Computed values

crystal & space group & functional & result \\
\hline
Ba$_2$LuWO$_6$ & No. 166 & r²SCAN+U & E$_{form}$ -3.17 eV atom⁻¹ \\
AlPd$_{6}$Ba$_{2}$P & R$\bar{3}$m, #166 & DFT-r2SCAN & distance between the nearest palladium and phosphorus atoms 2.37 angstrom; distance between the nearest palladium and aluminum atoms 2.52 angstrom; distance between the nearest barium and palladium atoms 3.33 angstrom \\
Zr$_{4}$Sc$_{15}$Y & P4/mmm, #123 & DFT-r2SCAN & 4d orbital population per Y atom (occupied states) 2.4; occupied Y 4d band centre relative to E$_{F}$ -0.99 eV; 3d orbital population per Sc atom (occupied states) 1.8; occupied Sc 3d band centre relative to E$_{F}$ -0.93 eV; 4d orbital population per Zr atom (occupied states) 3.3; occupied Zr 4d band centre relative to E$_{F}$ -0.94 eV \\
Ga$_{2}$Pd$_{4}$HfSc & P$\bar{6}$m2, #187 & DFT-r2SCAN & worst-axis resistivity scaling figure of merit ρ$_{0}$ × λ 21.8 ×10⁻¹⁶ Ω m² \\
AuCa$_{2}$Ge & P2$_{1}$/m, #11 & DFT-r2SCAN & interband contribution to ε$_{2}$ at 0.5 eV 12; interband contribution to ε$_{2}$ at 0.75 eV 14; interband contribution to ε$_{2}$ at 1 eV 16; interband contribution to ε$_{2}$ at 1.25 eV 18; interband contribution to ε$_{2}$ at 1.5 eV 26; interband contribution to ε$_{2}$ at 2 eV 16 \\
ScCoRhSn & F-43m & DFT-r2SCAN & spectral reflectance R(λ) at 450 nm 42 %; spectral reflectance R(λ) at 550 nm 49 %; spectral reflectance R(λ) at 633 nm 43 %; spectral reflectance R(λ) at 650 nm 44 % \\
PtLaGe & Imm2, #44 & DFT-r2SCAN & mean Bader effective charge Q$_{B}$ of La 1.57 e; mean Bader effective charge Q$_{B}$ of Pt -1.25 e; mean Bader effective charge Q$_{B}$ of Ge -0.32 e \\
Al$_{2}$Pd$_{5}$La & Immm, #71 & DFT-r2SCAN & mean Bader effective charge Q$_{B}$ of La 1.61 e; mean Bader effective charge Q$_{B}$ of Pd -1.04 e; mean Bader effective charge Q$_{B}$ of Al 1.79 e \\